1. Sr2P2Se6 (P21/c, No. 14): r²SCAN+rVV10 magnetization M 0.00 μB/atom
2. PbSb4Te7(0001) slab (P-3m1, No. 164): r²SCAN+rVV10 surface formation energy 0.16 J/m2